{"formula": "CsCaBN2", "sg": "I-4m2", "xc": "EV93", "direction-averaged hole mass mh (harmonic mean) [mₑ]": 1.683}
{"formula": "Ga2Se2S", "sg": "Cm", "xc": "r2SCAN+D3(BJ)", "formation energy [eV/atom]": -0.67}
{"formula": "Ge5Si3", "sg": "Cm", "case": "+2% biaxial strain in the (010) plane", "xc": "PET-OMat-S (machine-learned potential)", "atomic volume [Å^3/atom]": 23.1}
{"formula": "AgI3", "sg": "R-3m", "xc": "vdW-DF-cx", "remark": "doubtful: it relaxed to a cell whose proportions differ from the given one's by over 8%", "lowest zone-center optical phonon frequency (negative if imaginary) [1/cm]": 29.07}